Simulation summary

With DFT-HSE06, we obtain for Bi on Zn's site in ZnTe [F-43m] (in its lowest form at each charge) (remark: not checked against measurements) a transition level above valence band (+1/0) of 1.57 eV, a pressure coefficient of the transition level's height above the valence band (+1/0) of -26 meV/GPa and a pressure coefficient of the transition level's depth below the conduction band (+1/0) of 135 meV/GPa.
With DD-r2SCAN, we obtain for substitutional P on the Ge site in quartz-type germanium dioxide (μ_tot(q = 0) = 1 μB, μ_tot(q = -1) = 0 μB) (remark: one charge is never the lowest (negative U)) a transition level above valence band (0/-1) of 5.65 eV and a transition level below conduction band (0/-1) of 2.18 eV.
With DFT-r2SCAN, we obtain for a complex of substitutional O on the N site and substitutional S on the N site in boron nitride [F-43m] (lowest-energy configuration for each charge state) (remark: the pair may not be bound; not checked against measurements) a transition level above valence band (+2/0) of 3.78 eV, a pressure coefficient of the transition level's height above the valence band (+2/0) of 9 meV/GPa and a pressure coefficient of the transition level's depth below the conduction band (+2/0) of -5 meV/GPa.
With dielectric-dependent range-separated hybrid r2SCAN, we obtain for free-standing 1T-ZrSe2 monolayer with Nb at the Zr site (remark: depends on the cell's size; such values missed their lab check) a transition level above valence band (0/-1) of 1.25 eV, a transition level below conduction band (0/-1) of 0.57 eV and a transition level relative to the vacuum level (0/-1) of -5.25 eV.
With r2SCAN+rVV10 with HSE06 band edges, we obtain for substitutional Si on the Te site in Bi3SbTe6 [R-3m] (ordered alloy, Wyckoff position 6c coordinated by 3 Bi atoms at 3.07 Å on average) (remark: spin-orbit coupling matters here, and is left out; this method missed its lab check) a transition level above valence band (0/-2) of 0.28 eV and a transition level below conduction band (0/-2) of 0.42 eV.
Calculations on a Ta interstitial in ordered Mg0.75Cd0.25Te [P-43m] (alloy with an ordered atomic arrangement) with DFT-HSE06 (remark: a lower state may be missing; spin-orbit coupling matters here, and is left out; less sure for a partly filled d or f shell; the host's gap may be too narrow; this method missed its lab check) yield a transition level above valence band (+2/+1) of 1.84 eV and a transition level below conduction band (+2/+1) of 0.92 eV.
Calculations on substitutional Nb on the As site in monoclinic arsenic triselenide (Wyckoff position 4e, coordinated by 3 Se at 2.43 Å on average) with G0W0@r2SCAN + r2SCAN+rVV10 relaxation energies (remark: less sure for a partly filled d or f shell; a charge may not be stable; not converged with the cell's size; not checked against measurements) yield a transition level above valence band (-1/-2) of 1.58 eV.
Calculations on a Pt interstitial in corundum (alumina) (net spin moment: 1 μB for charge -1, 0 μB for charge -2, metastable defect configuration for charge -2) with DFT-r2SCAN (remark: one charge is never the lowest (negative U); this method missed its lab check) yield a transition level above valence band (-1/-2) of 5.14 eV and a transition level below conduction band (-1/-2) of 2.01 eV.
With DD-RSH-CAM, we obtain for vanadium (V, which isn't a vacancy) on Mo's site in 2H-MoSe2 [P63/mmc] (remark: not converged with the cell's size; less sure for a partly filled d or f shell; this method missed its lab check) a transition level above valence band (0/-1) of 0.29 eV and a transition level below conduction band (0/-1) of 1.10 eV.
With r2SCAN with HSE06 band edges, we obtain for substitutional P on the Zn site in ordered Mg0.125Zn0.875Se [F-43m] (ordered alloy, 24g Wyckoff site, 4-fold Se coordination, average bond length 2.46 Å) (remark: a charge may not be stable; an unsure finite-size correction; the host's gap may be too narrow) a transition level above valence band (+3/+2) of 0.19 eV and a transition level below conduction band (+3/+2) of 2.30 eV.
Calculations on Ni on Mg's site in MgZnO2 [Pmc21] (an ordered alloy) with DFT-HSE06 (remark: less sure for a partly filled d or f shell; the host's gap may be too narrow; this method missed its lab check) yield a transition level above valence band (+1/0) of 1.54 eV and a transition level below conduction band (+1/0) of 2.32 eV.
Calculations on a complex of substitutional Ga on the Si site and antisite Si on the C sublattice in 4H-silicon carbide (lowest-energy configuration for each charge state) with DD-r2SCAN (remark: the pair may not be bound; not checked against measurements) yield a transition level above valence band (0/-1) of 1.64 eV, a pressure coefficient of the transition level's height above the valence band (0/-1) of 9 meV/GPa and a pressure coefficient of the transition level's depth below the conduction band (0/-1) of -6 meV/GPa.
With DD-r2SCAN, we obtain for a complex of substitutional S on the N site and a Ga vacancy in gallium nitride (μ_tot(q = -1) = 1 μB, μ_tot(q = -2) = 0 μB) a transition level above valence band (-1/-2) of 2.19 eV and a transition level below conduction band (-1/-2) of 1.50 eV.
With PBEsol on r2SCAN geometries, we obtain for Ru_i in amorphous TiSi2O6 (average of the lowest-energy sites of the cells) (remark: not checked against measurements; a learned potential made the glass) a transition level above valence band (+3/+2) of 0.63 eV.
Calculations on substitutional defect Ag_Mo in an unsupported 2H-MoTe2 sheet one monolayer thick with r2SCAN+rVV10 + SOC (remark: such values missed their lab check) yield a transition level above valence band (-1/-2) of 1.37 eV, a transition level below conduction band (-1/-2) of -0.34 eV and a transition level relative to the vacuum level (-1/-2) of -3.57 eV.
With DFT-HSE06, we obtain for a complex of substitutional Ge on the Zr site and substitutional Sr on the Zr site in monoclinic zirconia (lowest-energy configuration for each charge state) (remark: the pair may not be bound; its two charges lie on unlike sites or axes; not checked against measurements) a transition level above valence band (-2/-4) of 4.35 eV, a pressure coefficient of the transition level's height above the valence band (-2/-4) of 43 meV/GPa and a pressure coefficient of the transition level's depth below the conduction band (-2/-4) of -47 meV/GPa.
Calculations on Ni on Ga's site in luzonite Ga3AlAs4 [P-43m] (an ordered alloy) with DD-RSH-CAM (remark: may be too deep; less sure for a partly filled d or f shell; this method missed its lab check) yield a transition level above valence band (0/-1) of 0.03 eV and a transition level below conduction band (0/-1) of 1.86 eV.
With r2SCAN with HSE06 band edges, we obtain for interstitial Fe in GaAl3P4 [P-43m] (an ordered alloy) (remark: a lower state may be missing; less sure for a partly filled d or f shell; a charge may not be stable; an unsure finite-size correction) a transition level above valence band (+3/+2) of 0.00 eV and a transition level below conduction band (+3/+2) of 2.30 eV.
Calculations on Ta adatom on a freestanding 2H-WS2 monolayer with r2SCAN+rVV10 (remark: such values missed their lab check) yield a transition level above valence band (+2/+1) of -0.67 eV, a transition level below conduction band (+2/+1) of 2.64 eV and a transition level relative to the vacuum level (+2/+1) of -6.62 eV.
With DD-r2SCAN, we obtain for Al on Si's site next to Mg on Si's site in α-quartz SiO2 [P3221] (in its lowest form at each charge) (remark: the pair may not be bound; its two charges lie on unlike sites or axes; not checked against measurements) a transition level above valence band (-1/-2) of 4.70 eV.
With DFT-r2SCAN, we obtain for a complex of a H interstitial and the O self-interstitial in baddeleyite-type hafnium oxide (μ_tot(q = 0) = 1 μB, μ_tot(q = -1) = 0 μB) (remark: one charge is never the lowest (negative U); this method missed its lab check) a transition level above valence band (0/-1) of 0.96 eV and a transition level below conduction band (0/-1) of 3.63 eV.
Calculations on substitutional Nb on the As site in alpha-arsenic telluride [C2/m] (Wyckoff letter i, multiplicity 4, bonded to 6 Te, mean bond length 2.87 Å) with DFT-HSE06 (remark: spin-orbit coupling matters here, and is left out; less sure for a partly filled d or f shell; a charge may not be stable; this method missed its lab check) yield a transition level above valence band (+2/+1) of 0.22 eV and a transition level below conduction band (+2/+1) of 0.51 eV.
Calculations on Al on Si's site next to C on Si's site in β-Si3N4 [P63/m] (net spin 0 μB at charge -1 and 1 μB at charge -2) with DD-r2SCAN (remark: the pair isn't bound at some charges) yield a transition level above valence band (-1/-2) of 4.90 eV and a transition level below conduction band (-1/-2) of 2.05 eV.
Calculations on substitutional Rh on the Zr site in zircon (ZrSiO4) with DFT-HSE06 (remark: less sure for a partly filled d or f shell; the carriers may be the host's own; a charge may not be stable; the host's gap may be too narrow) yield a transition level above valence band (+3/+1) of 0.50 eV, a transition level below conduction band (+3/+1) of 5.96 eV, a transition level above valence band (-2/-3) of 5.50 eV and a transition level below conduction band (-2/-3) of 0.96 eV.
With DFT-HSE06, we obtain for N on O's site in amorphous Ga-Zn oxide (Ga:Zn = 1:1) (mean over sites) (remark: a learned potential made the glass; not checked against measurements, and a related check on crystals missed) a transition level above valence band (+1/-1) of 1.52 eV.
Calculations on a complex of substitutional Ga on the Al site and a N vacancy in aluminum nitride (net spin moment: 1 μB for charge 0, 0 μB for charge -1, metastable defect configuration for charge 0) with DFT-r2SCAN (remark: this method missed its lab check) yield a transition level above valence band (0/-1) of 3.94 eV and a transition level below conduction band (0/-1) of 0.97 eV.
With DFT-HSE06, we obtain for substitutional Pb on the Zn site in zinc oxide (lowest-energy configuration for each charge state) (remark: not checked against measurements) a transition level above valence band (+1/0) of 1.46 eV, a pressure coefficient of the transition level's height above the valence band (+1/0) of 0 meV/GPa and a pressure coefficient of the transition level's depth below the conduction band (+1/0) of 16 meV/GPa.
With r2SCAN with HSE06 band edges, we obtain for substitutional Cd on the Ba site in tetragonal barium titanate (remark: the perfect host is probably unstable at 0 K; the carriers may be the host's own; a charge may not be stable; the host's gap is unsure; the carriers probably lie mostly on the host's atoms) a transition level above valence band (+2/0) of 0.54 eV and a transition level below conduction band (+2/0) of 2.76 eV.
With DFT-r2SCAN, we obtain for a Sn-vacancy complex in diamond (carbon) (μ_tot(q = -1) = 1 μB, μ_tot(q = -2) = 0 μB) (remark: this method missed its lab check) a transition level above valence band (-1/-2) of 2.71 eV and a transition level below conduction band (-1/-2) of 1.64 eV.
Calculations on a W interstitial in ζ-niobium pentoxide with G0W0@r2SCAN + r2SCAN relaxation energies (remark: a lower state may be missing; spin-orbit coupling matters here, and is left out; less sure for a partly filled d or f shell; the host's gap is unsure; the guest may have taken a host atom's site; not converged with the cell's size; not checked against measurements) yield a transition level above valence band (+4/+2) of 3.14 eV.
With DFT-r2SCAN, we obtain for Cu on B's site in cubic BAs [F-43m] (in its lowest form at each charge) (remark: not checked against measurements) a transition level above valence band (-1/-2) of 0.81 eV, a pressure coefficient of the transition level's height above the valence band (-1/-2) of 0 meV/GPa and a pressure coefficient of the transition level's depth below the conduction band (-1/-2) of -7 meV/GPa.
With DD-r2SCAN, we obtain for a complex of substitutional C on the As site and a Ga vacancy in gallium arsenide (μ_tot(q = -2) = 2 μB, μ_tot(q = -3) = 1 μB) (remark: the pair isn't bound at some charges) a transition level above valence band (-2/-3) of 0.69 eV and a transition level below conduction band (-2/-3) of 0.66 eV.